[r2SCAN+U] tetragonal FeSc(AsO4)2 in I-4m2, no. 119: bulk over shear modulus = 2.28, longitudinal sound speed = 7.50 km/s, transverse sound speed = 3.95 km/s, mean sound speed = 4.41 km/s, Debye temperature = 588 K, minimum lattice thermal conductivity = 1.7 W/(m K)
[r2SCAN] monoclinic RhTe (rhodium monotelluride) in P2_1/c, no. 14 (remark: metallic, and in good metals electrons carry most of the heat): bulk over shear modulus = 2.08, longitudinal sound speed = 4.38 km/s, transverse sound speed = 2.37 km/s, mean sound speed = 2.65 km/s, Debye temperature = 288 K, minimum lattice thermal conductivity = 0.68 W/(m K)